Calculated properties

1. zinc-blende SZn (space group F-43m, no. 216), V_{Zn} center, minimum-energy configuration at every charge state: r2SCAN (remark: not checked against measurements) Ω_rel at q = 0 0.6 Å^3, lower bound over defect orientations of the formation energy change per unit tensile biaxial strain in the (001) plane, defect charge 0 -39 meV/%, max. slope of formation energy vs. (001) biaxial tensile strain across orientational variants of the defect, charge 0 71 meV/%, dE_f/dε for uniaxial stress ∥ [110] (ε > 0 in tension, q = 0, min. over orientations) -20 meV/%, maximum ∂E_form/∂ε over orientations, uniaxial tension along [110] with lateral relaxation, charge state 0 65 meV/%
2. Re2Al (space group I4/mmm), Re vacancy: r2SCAN ΔV_rel, 216-site supercell -3.2 Å^3, d_min(vacancy–Re) 2.55 Å
3. 4H-CSi, Ga_{i} center, lowest-energy state along the hop path: HSE06 (remark: a rival form or path lies close; not checked against measurements) relaxation volume at charge +1, Fermi level at the top of the valence band 14.9 Å^3, ΔV_rel (q = +1, EF = EC) 15.3 Å^3
4. Ge, B_{Ge} center, minimum-energy configuration at every charge state: r2SCAN relaxation volume at charge -1, Fermi level at the top of the valence band -22.5 Å^3, ΔV_rel (q = -1, EF = EC) -30.0 Å^3, slope of defect formation energy vs. (001) biaxial tensile strain, charge state -1, Fermi level at VBM 131 meV/%, strain coefficient of the formation energy for uniaxial stress along [110], tension positive, charge state q = -1, EF = VBM 64 meV/%
5. wurtzite GaN (space group P63mc), P on N's site next to interstitial N, in its lowest form at each charge: DD-r2SCAN (remark: not checked against measurements) relaxation volume at charge +1, Fermi level at the top of the valence band 18.0 Å^3, ΔV_rel (q = +1, EF = EC) 24.0 Å^3, slope of defect formation energy vs. (001) biaxial tensile strain, charge state +1, Fermi level at VBM -467 meV/%, lowest slope of formation energy vs. tensile strain among defect orientations, uniaxial stress along [100], charge +1, Fermi level at the valence band maximum -210 meV/%, maximum strain derivative of the defect formation energy over orientations, uniaxial tension along [100], charge state +1, Fermi level at the VBM -86 meV/%
6. β-N4Si3 (space group P6_3/m, no. 176), B_{Si}-C_{Si}, minimum-energy configuration at every charge state: DD-r2SCAN (remark: the pair may not be bound; not checked against measurements) relaxation volume at charge -1, Fermi level at the top of the valence band -17.7 Å^3, ΔV_rel (q = -1, EF = EC) -19.9 Å^3, slope of defect formation energy vs. (001) biaxial tensile strain, charge state -1, Fermi level at VBM 475 meV/%, lowest slope of formation energy vs. tensile strain among defect orientations, uniaxial stress along [100], charge -1, Fermi level at the valence band maximum 126 meV/%, maximum strain derivative of the defect formation energy over orientations, uniaxial tension along [100], charge state -1, Fermi level at the VBM 152 meV/%
7. monoclinic ZrO2 (space group P21/c), Pt on Zr's site, in its lowest form at each charge: HSE06 (remark: not checked against measurements) relaxation volume at charge +1, Fermi level at the top of the valence band 0.4 Å^3, ΔV_rel (q = +1, EF = EC) -0.2 Å^3
8. Ag (space group Fm-3m), S on Ag's site: r2SCAN (remark: the same calculation in PBEsol missed its lab check) relaxation volume ΔV_rel 1.3 Å^3, slope of the defect formation energy versus biaxial strain in the (111) plane (tensile positive) -9 meV/%, strain derivative of the defect formation energy under uniaxial tension along [100] -1 meV/%
9. monoclinic HfO2 (space group P2_1/c, no. 14), Cd_{Hf} center, minimum-energy configuration at every charge state: r2SCAN (remark: not checked against measurements) Ω_rel at q = 0 7.7 Å^3, biaxial strain coefficient of the formation energy, (001) plane, tensile strain positive, charge state q = 0 -180 meV/%, strain derivative of the defect formation energy under uniaxial tension along [100], charge state 0 -86 meV/%
10. C (space group Fd-3m, no. 227), As_{C}-O_{C}, minimum-energy configuration at every charge state: DD-r2SCAN relaxation volume at charge +1, Fermi level at the top of the valence band 12.3 Å^3, ΔV_rel (q = +1, EF = EC) 13.2 Å^3, biaxial strain coefficient of the defect formation energy ((001) plane, tensile positive), lowest value over all orientations, charge state +1, Fermi energy at the valence-band edge -808 meV/%, (dE_f/dε_∥)_max over orientations, (001) biaxial strain, tension positive, q = +1, EF = E_VBM -316 meV/%, lowest slope of formation energy vs. tensile strain among defect orientations, uniaxial stress along [110], charge +1, Fermi level at the valence band maximum -496 meV/%, maximum strain derivative of the defect formation energy over orientations, uniaxial tension along [110], charge state +1, Fermi level at the VBM -40 meV/%
11. C54 TiSi2 (space group Fddd), Ta on Ti's site next to a vacancy of Ti, in the lowest form on its migration path: PBEsol (remark: a rival form or path lies close; not checked against measurements) relaxation volume ΔV_rel -2.3 Å^3
12. tetragonal MoSi2, vanadium atom occupying a Mo lattice site: r2SCAN (remark: not checked against measurements) relaxation volume ΔV_rel -2.7 Å^3, slope of the defect formation energy versus biaxial strain in the (001) plane (tensile positive) 93 meV/%, strain derivative of the defect formation energy under uniaxial tension along [100] 35 meV/%
13. bixbyite In2O3, F_{O}-F_{i}, minimum-energy configuration at every charge state: HSE06 (remark: not checked against measurements) relaxation volume at charge +1, Fermi level at the top of the valence band 9.3 Å^3, ΔV_rel (q = +1, EF = EC) 15.2 Å^3
14. Ru (space group Fm-3m, no. 225), germanium replacing ruthenium at the intrinsic stacking fault on the (111) plane: r2SCAN (VASP) relaxation volume far from the fault 1.4 Å^3
15. sinoite (N2OSi2), V_{N} center, minimum-energy configuration at every charge state: HSE06 (remark: not checked against measurements) relaxation volume at charge -1, Fermi level at the top of the valence band -0.7 Å^3, ΔV_rel (q = -1, EF = EC) -9.9 Å^3, slope of defect formation energy vs. (001) biaxial tensile strain, charge state -1, Fermi level at VBM -140 meV/%, strain coefficient of the formation energy for uniaxial stress along [100], tension positive, charge state q = -1, EF = VBM -32 meV/%
16. tungsten nitride (WN) (space group Pm-3m, no. 221), V_W–F complex, F coordination: 3 W, host N off-site: r2SCAN (remark: rough, from a coarse k-mesh) relaxation volume ΔV_rel 2.3 Å^3